Computed values

Q: What does PBEsol give for MnFe2Ni(1 1 0) [No. 99] (thickness t = 3.4 Å)?
A: The surface energy σ is 2.92 J m⁻².

Q: What does HSE06 give for TaPt2Ni(1 0 0) [No. 59] (thickness t = 8.8 Å)?
A: The density of states within about 0.2 eV of the Fermi energy is 0.447 states/eV per atom.

Task: estimate the PBEsol+DMFT result for As substituting for Sn (12-fold site) in Mn3Sn2Se2 [R-3m] (1 in 8).
Answer: maximum long-time d-shell magnetic moment in the paramagnetic phase 2.341 Bohr magnetons and instantaneous d-shell moment (maximum over sites) 2.837 Bohr magnetons

Q: What does r2SCAN+SOC give for Ti3MoGa2(1 1 0) [No. 123] (thickness t = 9.0 Å)?
A: The theoretical bandgap energy is 0.00 eV.

Task: estimate the PET-MAD-S 1.6 (machine-learned potential) result for AgAu3Hg4S4 [No. 2].
Answer: ΔHf -0.19 eV atom⁻¹

Task: estimate the rigid-ion Morse (force field) result for MgZnO2(1 0 0) [No. 59] (thickness t = 6.0 Å).
Answer: surface energy σ 1.96 J m⁻²

Task: estimate the HSE06+D3(BJ) result for a two-dimensional (2D) nanosheet of ZrMoSe4 [No. 8] (N = 2 layers).
Answer: theoretical Eg (direct) 0.765 eV

Q: What does HSE06 give for SrCa5Zn6(1 0 0) [No. 65] (thickness t = 7.8 Å)?
A: The theoretical bandgap energy is 0.00 eV.

Task: estimate the SevenNet-0 (machine-learned potential) result for Ga2AlAsP2 [No. 5].
Answer: volume 17.4 Å3/atom

Q: What does vdW-DF2 give for a two-dimensional (2D) nanosheet of manganese disulfide (MnS2) [No. 166] (N = 2 layers)?
A: The density of states within about 0.2 eV of the Fermi energy is 0.309 states/eV per atom, the DOS spin polarization near EF is -29.63 % and the largest local magnetic moment (spin contribution) is 2.804 Bohr magnetons.

Task: estimate the HSE06 result for a Nb_Gd center in fergusonite gadolinium tantalate [No. 15] (1 out of 4).
Answer: substitutional energy 5.00 eV

Task: estimate the PBEsol result for KZrF5(0 0 1) [No. 71] (thickness t = 4.6 Å).
Answer: E_vac − E_VBM 9.04 eV

Task: estimate the r2SCAN+SOC result for a Ga_Ge center (site 1 of 7) in Sn5Ge7 [No. 156] (1 out of 21) (remark: doubtful: it includes the strain energy of another functional's geometry).
Answer: substitutional energy -0.05 eV

Task: estimate the HSE06 result for Rh8Co(0 0 1) [No. 139] (thickness t = 5.6 Å) (remark: not the ground state; doubtful: the run may have ended in a false, metastable or unconverged electronic or spin state).
Answer: density of states within about 0.2 eV of the Fermi energy 0.541 states/eV per atom, DOS spin polarization near EF -44.27 % and largest local magnetic moment (spin contribution) 2.541 Bohr magnetons

Task: estimate the BEEF-vdW result for cobalt pyrovanadate (Co2V2O7) [No. 12] (remark: doubtful: it includes the strain energy of another functional's geometry).
Answer: ΔHf -1.77 eV atom⁻¹

Q: What does PBEsol give for a neutral v_Ta center in Rb2TaSCl5 [No. 107] (36-atom host supercell)?
A: The net spin magnetic moment per cell is 1 Bohr magnetons and the largest local magnetic moment (spin contribution) is 0.399 Bohr magnetons.

Q: What does mBEEF give for Y2CuGa(1 1 0) [No. 225] (thickness t = 12.3 Å)?
A: The E_vac − EF is 3.60 eV.

Task: estimate the MACE-MPA-0 (machine-learned potential) result for a neutral v_Ga center in Mg3Ga [No. 59] (32-atom simulation cell, Ga-rich chemical potentials).
Answer: E_f 1.19 eV

Task: estimate the PBEsol result for ZrNb2C2 [Immm].
Answer: theoretical bandgap energy 0.00 eV

Task: estimate the PET-OMat-S (machine-learned potential) result for the (10-11) surface of Mo6Ni7 [R-3m] (12.1 Å film).
Answer: surface energy σ 2.71 J m⁻²

Q: What does r2SCAN give for LaPtAl(0 0 1) [No. 62] (thickness t = 3.9 Å)?
A: The E_vac − EF is 2.27 eV.

Q: What does HSE06 give for a Eu_Ba center (site 2 of 2) in Ba3Hf2BiO9 [No. 147] (1 out of 9) (remark: doubtful: the average over energy may be far from the value at the Fermi level itself, and can even change the other way)?
A: The density of states within about 0.4 eV of the Fermi energy is 0.087 states/eV per atom.

Q: What does PBEsol give for AlBiS2 [No. 12] (remark: doubtful)?
A: The density of states within about 0.4 eV of the Fermi energy is 0.131 states/eV per atom.

Task: estimate the v2-sregTM result for a neutral v_Al center (next to 10 Al and 1 Ni) in RuNiAl12 [No. 38] (42-atom host supercell).
Answer: density of states within about 0.4 eV of the Fermi energy 0.369 states/eV per atom